Computed values

r2SCAN+rVV10 run on a free-standing (100) film of 6 cation layers cut from polar orthorhombic (Pca21) ZrO2, polar axis c, 1×2 cell, bare, doped with 1 Sr for Zr and 1 O vacancy per 51 Å² cell, dopants in the second cation layer (remark: not checked against measurements; includes a move of the O vacancy to the surface) finished: average effective coordination number of Sr = 7.0, average length of the bonds formed by strontium = 2.460 Å, average Bader charge of Sr = 1.59 e, minimum distance between Sr and the oxygen vacancy = 3.71 Å, avg. bond-vector change (far from dopants) = 0.03 Å